r2SCAN meta-GGA predicts that tetragonal ordered Be3As1.5P0.5 (#137) has a density of 3.57 g/cm³, an energy above competing phases of 4 meV/atom and a cohesive energy of 3.69 eV/atom.
rev-vdW-DF2 predicts that trigonal Ge2Sb2Te5 has a magnetic moment of 0.0 μB/atom.
r2SCAN+U gives FeSbO4 (Cmmm) a density of 6.01 g/cm³ and an energy above competing phases of -75 meV/atom. Measurements on FeSbO4 (rutile, P42/mnm) find a density of 6 g/cm³ (powder).
r2SCAN meta-GGA gives rhombohedral Be2ZnN2 (#160) a calculated least direct gap of 2.73 eV.
r2SCAN meta-GGA gives rhombohedral Ru2LaKO6 (#155) a density of 6.53 g/cm³, a cohesive energy of 5.36 eV/atom and a states at Fermi level of 0.251 per eV per atom.
r2SCAN meta-GGA gives monoclinic ordered FeAs0.75P0.25 (#6) a formation energy of -0.2 eV/atom.
r2SCAN+rVV10 predicts that tetragonal TlMnP (#129) has a density of 7.31 g/cm³, an energy above competing phases of 62 meV/atom, a cohesive energy of 3.45 eV/atom and a states at Fermi level of 0.13 per eV per atom.
DFT (PBE) gives monoclinic Ga5Ni7Tb6 (#8) (remark: 4f moments left out) a magnetic moment of 0.0 μB/atom.
r2SCAN meta-GGA gives tetragonal AlCrP2 (#122) a magnetic moment of 0.8 μB/atom.
r2SCAN meta-GGA predicts that tetragonal BeSrF4 (#88) has a density of 3.90 g/cm³, an energy above competing phases of 10 meV/atom and a cohesive energy of 5.43 eV/atom.
DFT (PBE) predicts that tetragonal Mo2NdSi2C (#123) (ISPIN = 1) has a bulk modulus of 173 GPa.
DFT (PBE) predicts that elpasolite AlKRb2F6 has a volume of 17 Å³/atom.